r²SCAN+rVV10 gives a free-standing (01-12) film of 7 cation layers cut from α (corundum, R-3c) Al2O3 (indexed on a 4.8 × 4.8 × 13.0 Å cell, bare) (remark: not checked against measurements) a mean bond length of O bound to 3 cations (at the face with the lower vacuum level) of 1.84 Å, a mean Bader charge of O bound to 3 cations (at the face with the lower vacuum level) of -1.65 e, a mean bond length of O bound to 4 cations (at the face with the lower vacuum level) of 1.93 Å and a mean Bader charge of O bound to 4 cations (at the face with the lower vacuum level) of -1.68 e.
r²SCAN on HSE06 geometries predicts that a Se dopant on an O site (SeO) in zincite (ZnO) (charge +1, spin 1/2, about C1 symmetry, nucleus: Se with 4 Zn at 2.38 to 2.49 Å, part of the defect and with the most spin) has a net spin on the atom (in its Voronoi cell) of 0.339 electrons.